Computed values

At the ωB97M-V/SMD//B3LYP-D4 with no outer waters and a literature proton hydration energy level, the aqueous equilibrium [Cr(SO4)(H2O)5]⁺ ⇌ [Cr(SO4)(OH)(H2O)4] + H⁺ (ligand, in any protonation state: sulfate) (remark: this method missed its lab check; the method's mean absolute error on like measurements is 4.1 log units) shows a pKa at 25 °C of -1.4 and a standard Gibbs energy of reaction at 25 °C of -7.9 kJ/mol.
According to ωB97M-V/SMD//B3LYP-D4 with 12 explicit outer waters, the aqueous equilibrium [Ba(C2H5O7P2)(H2O)6]⁻ ⇌ [Ba(C2H4O7P2)(H2O)4]²⁻ + 2 H2O + H⁺ (ligand, in any protonation state: 1-hydroxyethane-1,1-diphosphonate) (remark: this method missed its lab check; the method's mean absolute error on like measurements is 1.6 log units) has a pKa at 25 °C of 6.0 and a standard Gibbs energy of reaction at 25 °C of 34.3 kJ/mol.
According to ωB97M-V/SMD//B3LYP-D4 with no outer waters and a literature proton hydration energy, the acid dissociation [TiO(C₂H₃O₂)₂(H₂O)₂] ⇌ [Ti(C₂H₃O₂)₂(OH)₃]⁻ + H⁺ in water (ligand, in any protonation state: acetate) (remark: this method missed its lab check; the method's mean absolute error on like measurements is 4.1 log units) has a pKa at 25 °C of 3.4 and a standard Gibbs energy of reaction at 25 °C of 19.2 kJ/mol.
According to ωB97M-V/C-PCM//B3LYP-D4 with no outer waters and a literature proton hydration energy, [Sr(C₅H₇O₂)(H₂O)₆]⁺(aq) = [Sr(C₅H₇O₂)(OH)(H₂O)₅](aq) + H⁺(aq) (ligand, in any protonation state: acetylacetonate) (remark: the same calculation in ωB97M-V/SMD missed its lab check) has a pKa at 25 °C of 17.7.
According to r2SCAN-D4/SMD//B3LYP-D4 with 12 explicit outer waters, [Pt(CH₃N₅)(OH)(H₂O)₂]⁺(aq) = [Pt(CH₂N₅)(OH)(H₂O)₂](aq) + H⁺(aq) (ligand, in any protonation state: 5-aminotetrazolate) (remark: the same calculation in ωB97M-V/SMD missed its lab check; the method's mean absolute error on like measurements is 2.6 log units) has a pKa at 25 °C of 2.1.
At the PBE0-D3(BJ)/SMD//B3LYP-D4 with no outer waters and a literature proton hydration energy level, the aqueous equilibrium [Sn(C2H9N2)(OH)(H2O)3]²⁺ ⇌ [Sn(C2H8N2)(OH)]⁺ + 3 H2O + H⁺ (ligand, in any protonation state: ethylenediamine) (remark: the same calculation in ωB97M-V/SMD missed its lab check; the method's mean absolute error on like measurements is 4.1 log units) shows a pKa at 25 °C of -2.0.
According to PBE0-D3(BJ)/SMD//B3LYP-D4 with 12 explicit outer waters, the reaction [Te(HPO₄)(OH)₅]⁻(aq) ⇌ [Te(PO₄)(OH)₅]²⁻(aq) + H⁺(aq) (ligand, in any protonation state: phosphate) (remark: the same calculation in ωB97M-V/SMD missed its lab check; the method's mean absolute error on like measurements is 2.2 log units) has a pKa at 25 °C of 1.7.
According to PBE0-D3(BJ)/SMD//B3LYP-D4 with 12 explicit outer waters, the reaction [Sc(C₅H₇O₂)(H₂O)₅]²⁺ ⇌ [Sc(C₅H₇O₂)(OH)(H₂O)₃]⁺ + H₂O + H⁺ in aqueous solution (ligand, in any protonation state: acetylacetonate) (remark: the same calculation in ωB97M-V/SMD missed its lab check; the method's mean absolute error on like measurements is 2.2 log units) has a pKa at 25 °C of -1.2.
According to ωB97M-V/SMD//B3LYP-D4 with no outer waters and a literature proton hydration energy, the aqueous equilibrium [Ge(C3H2O4)2(H2O)2] ⇌ [Ge(C3H2O4)2(OH)(H2O)]⁻ + H⁺ (ligand, in any protonation state: malonate) (remark: this method missed its lab check; the method's mean absolute error on like measurements is 4.1 log units) has a pKa at 25 °C of -6.7 and a standard Gibbs energy of reaction at 25 °C of -38.3 kJ/mol.
At the ωB97M-V/SMD//B3LYP-D4 with 12 explicit outer waters level, the acid–base equilibrium [Mn(C₂H₈N₂)(H₂O)₄]²⁺ ⇌ H⁺ + [Mn(C₂H₈N₂)(OH)(H₂O)₃]⁺ in aqueous medium (ligand, in any protonation state: ethylenediamine) (remark: this method missed its lab check; the method's mean absolute error on like measurements is 1.6 log units; a structure keeps a stray imaginary mode) shows a pKa at 25 °C of 8.6 and a standard Gibbs energy of reaction at 25 °C of 49.3 kJ/mol.
At the ωB97M-V/SMD//B3LYP-D4 with 12 explicit outer waters level, the acid dissociation [Co(C₆H₅O₇)(H₂O)₃] ⇌ [Co(C₆H₄O₇)(H₂O)₃]⁻ + H⁺ in water (ligand, in any protonation state: citrate) (remark: this method missed its lab check; the method's mean absolute error on like measurements is 1.6 log units) shows a pKa at 25 °C of 5.4 and a standard Gibbs energy of reaction at 25 °C of 30.6 kJ/mol.
At the ωB97M-V/SMD//B3LYP-D4 with 12 explicit outer waters plus a DLPNO-CCSD(T) correction found without them level, the acid dissociation [Pt(C₂O₄)(H₂O)₂] ⇌ [Pt(C₂O₄)(OH)(H₂O)]⁻ + H⁺ in water (ligand, in any protonation state: oxalate) (remark: the same calculation in ωB97M-V/SMD missed its lab check; the method's mean absolute error on like measurements is 1.9 log units) shows a pKa at 25 °C of 5.6.
According to PBE0-D3(BJ)/SMD//B3LYP-D4 with 12 explicit outer waters, the acid dissociation [Ce(C₂H₄NO₂)₂(H₂O)₅]⁺(aq) ⇌ [Ce(C₂H₄NO₂)₂(OH)(H₂O)₃](aq) + H₂O + H⁺(aq) (ligand, in any protonation state: glycinate) (remark: the same calculation in ωB97M-V/SMD missed its lab check; the method's mean absolute error on like measurements is 2.2 log units) has a pKa at 25 °C of 11.5.
At the r2SCAN-D4/SMD//B3LYP-D4 with no outer waters and a literature proton hydration energy level, the reaction [Ru(C₃H₂O₄)₂(H₂O)₂]⁻(aq) ⇌ [Ru(C₃H₂O₄)₂(OH)(H₂O)]²⁻(aq) + H⁺(aq) (ligand, in any protonation state: malonate) (remark: the same calculation in ωB97M-V/SMD missed its lab check; the method's mean absolute error on like measurements is 4.0 log units) shows a pKa at 25 °C of 5.4.
According to DLPNO-CCSD(T)/CBS//B3LYP-D4 plus ωB97M-V/SMD solvation with no outer waters and a literature proton hydration energy, the acid–base equilibrium [Pt(C₂H₃N₃)(H₂O)₃]²⁺ ⇌ H⁺ + [Pt(C₂H₃N₃)(OH)(H₂O)₂]⁺ in aqueous medium (ligand, in any protonation state: 1,2,4-triazole) (remark: the same calculation in ωB97M-V/SMD missed its lab check; the method's mean absolute error on like measurements is 4.4 log units) has a pKa at 25 °C of -1.2.
At the PBE0-D3(BJ)/SMD//B3LYP-D4 with no outer waters and a literature proton hydration energy level, [Mg(HSO₄)(H₂O)₅]⁺(aq) = [Mg(SO₄)(H₂O)₅](aq) + H⁺(aq) (ligand, in any protonation state: sulfate) (remark: the same calculation in ωB97M-V/SMD missed its lab check; the method's mean absolute error on like measurements is 4.1 log units) shows a pKa at 25 °C of -0.4.
At the ωB97M-V/SMD//B3LYP-D4 with 12 explicit outer waters level, the conversion of aqueous [Ce(NO₃)(H₂O)₈]³⁺ into [Ce(NO₃)(OH)(H₂O)₆]²⁺, H₂O and H⁺ (ligand, in any protonation state: nitrate) (remark: this method missed its lab check; the method's mean absolute error on like measurements is 1.6 log units) shows a pKa at 25 °C of -3.8 and a standard Gibbs energy of reaction at 25 °C of -21.6 kJ/mol.
At the ωB97M-V/SMD//B3LYP-D4 with no outer waters and a literature proton hydration energy level, the acid dissociation [Mn(SO₄)(H₂O)₅] ⇌ [Mn(SO₄)(OH)(H₂O)₄]⁻ + H⁺ in water (ligand, in any protonation state: sulfate) (remark: this method missed its lab check; the method's mean absolute error on like measurements is 4.1 log units) shows a pKa at 25 °C of 12.5 and a standard Gibbs energy of reaction at 25 °C of 71.5 kJ/mol.
According to DLPNO-CCSD(T)/CBS//B3LYP-D4 plus ωB97M-V/SMD solvation with no outer waters and a literature proton hydration energy, the aqueous equilibrium [Pd(SO4)(H2O)3] ⇌ [Pd(SO4)(OH)(H2O)2]⁻ + H⁺ (ligand, in any protonation state: sulfate) (remark: the same calculation in ωB97M-V/SMD missed its lab check; the method's mean absolute error on like measurements is 4.4 log units) has a pKa at 25 °C of 4.0.
At the PBE0-D3(BJ)/SMD//B3LYP-D4 with no outer waters and a literature proton hydration energy level, [Sn(C₂H₄NO₂)(H₂O)₂]⁺(aq) = [Sn(C₂H₄NO₂)(OH)(H₂O)](aq) + H⁺(aq) (ligand, in any protonation state: glycinate) (remark: the same calculation in ωB97M-V/SMD missed its lab check; the method's mean absolute error on like measurements is 4.1 log units) shows a pKa at 25 °C of 3.6.
According to ωB97M-V/SMD//B3LYP-D4 with no outer waters and a literature proton hydration energy, the acid dissociation equilibrium [Au(C₂H₈N₂)(H₂O)₂]³⁺ ⇌ [Au(C₂H₈N₂)(OH)(H₂O)]²⁺ + H⁺ in water (ligand, in any protonation state: ethylenediamine) (remark: this method missed its lab check; the method's mean absolute error on like measurements is 4.1 log units) has a pKa at 25 °C of -11.2 and a standard Gibbs energy of reaction at 25 °C of -63.9 kJ/mol.
At the PBE0-D3(BJ)/SMD//B3LYP-D4 with no outer waters and a literature proton hydration energy level, the acid dissociation [Sr(C₄H₄O₆)(H₂O)₆] ⇌ [Sr(C₄H₄O₆)(OH)(H₂O)₅]⁻ + H⁺ in water (ligand, in any protonation state: L-tartrate) (remark: the same calculation in ωB97M-V/SMD missed its lab check; the method's mean absolute error on like measurements is 4.1 log units) shows a pKa at 25 °C of 18.2.
At the ωB97M-V/SMD//B3LYP-D4 with 12 explicit outer waters level, the reaction [Fe(C₂H₇NO)(H₂O)₄]²⁺ ⇌ [Fe(C₂H₇NO)(OH)(H₂O)₂]⁺ + H₂O + H⁺ in aqueous solution (ligand, in any protonation state: ethanolamine) (remark: this method missed its lab check; the method's mean absolute error on like measurements is 1.6 log units) shows a pKa at 25 °C of 11.5 and a standard Gibbs energy of reaction at 25 °C of 65.7 kJ/mol.
At the r2SCAN-D4/SMD//B3LYP-D4 with 12 explicit outer waters level, the deprotonation of [MoO₂(C₂H₃O₂)(C₂H₄O₂)(OH)(H₂O)] in water to give [MoO₃(C₂H₃O₂)(C₂H₄O₂)]⁻, H₂O and H⁺ (ligand, in any protonation state: acetate) (remark: the same calculation in ωB97M-V/SMD missed its lab check; the method's mean absolute error on like measurements is 2.6 log units) shows a pKa at 25 °C of -0.7.
According to PBE0-D3(BJ)/SMD//B3LYP-D4 with no outer waters and a literature proton hydration energy, the deprotonation of [WOF(OH)₂(H₂O)₂] in water to give [WOF(OH)₃]⁻, H₂O and H⁺ (remark: the same calculation in ωB97M-V/SMD missed its lab check; the method's mean absolute error on like measurements is 4.1 log units) has a pKa at 25 °C of 1.1.
At the r2SCAN-D4/SMD//B3LYP-D4 with no outer waters and a literature proton hydration energy level, the deprotonation of [TeCl(OH)₃(H₂O)₂] in water to give [TeOCl(OH)₂(H₂O)]⁻, H₂O and H⁺ (remark: the same calculation in ωB97M-V/SMD missed its lab check; the method's mean absolute error on like measurements is 4.0 log units) shows a pKa at 25 °C of 5.5.
At the r2SCAN-D4/SMD//B3LYP-D4 with no outer waters and a literature proton hydration energy level, the acid dissociation [Au(C₃H₃O₄)(H₂O)] ⇌ [Au(C₃H₃O₄)(OH)]⁻ + H⁺ in water (ligand, in any protonation state: malonate) (remark: the same calculation in ωB97M-V/SMD missed its lab check; the method's mean absolute error on like measurements is 4.0 log units) shows a pKa at 25 °C of 3.2.
According to r2SCAN-D4/SMD//B3LYP-D4 with 12 explicit outer waters, the deprotonation of [Sn(C₆H₆O₇)(OH)₂(H₂O)₂] in water to give [Sn(C₆H₅O₇)(OH)₂(H₂O)]⁻, H₂O and H⁺ (ligand, in any protonation state: citrate) (remark: the same calculation in ωB97M-V/SMD missed its lab check; the method's mean absolute error on like measurements is 2.6 log units) has a pKa at 25 °C of -1.1.
According to ωB97M-V/SMD//B3LYP-D4 with 12 explicit outer waters, [Hg(C₂H₃N₃)(H₂O)₅]²⁺ = [Hg(C₂H₃N₃)(OH)(H₂O)₂]⁺ + 2 H₂O + H⁺ (aqueous) (ligand, in any protonation state: 1,2,4-triazole) (remark: this method missed its lab check; the method's mean absolute error on like measurements is 1.6 log units) has a pKa at 25 °C of 3.7 and a standard Gibbs energy of reaction at 25 °C of 21.1 kJ/mol.
According to ωB97M-V/C-PCM//B3LYP-D4 with no outer waters and a literature proton hydration energy, the aqueous equilibrium [Ca(C4H4O6)(H2O)5] ⇌ [Ca(C4H4O6)(OH)(H2O)4]⁻ + H⁺ (ligand, in any protonation state: L-tartrate) (remark: the same calculation in ωB97M-V/SMD missed its lab check) has a pKa at 25 °C of 14.8.
At the ωB97M-V/SMD//B3LYP-D4 with no outer waters and a literature proton hydration energy level, Sr(C₂H₇O₇P₂)(H₂O)₇+ = Sr(C₂H₆O₇P₂)(H₂O)₅ + 2 H₂O + H+ (aqueous) (ligand, in any protonation state: 1-hydroxyethane-1,1-diphosphonate) (remark: this method missed its lab check; the method's mean absolute error on like measurements is 4.1 log units) shows a pKa at 25 °C of -5.6 and a standard Gibbs energy of reaction at 25 °C of -31.8 kJ/mol.
At the LC-ωPBE-D3(BJ)/SMD//B3LYP-D4 with no outer waters and a literature proton hydration energy level, the deprotonation of [Hf(C₂O₄)₂(H₂O)₄] in water to give [Hf(C₂O₄)₂(OH)(H₂O)₂]⁻, H₂O and H⁺ (ligand, in any protonation state: oxalate) (remark: the same calculation in ωB97M-V/SMD missed its lab check; the method's mean absolute error on like measurements is 4.1 log units) shows a pKa at 25 °C of -1.5.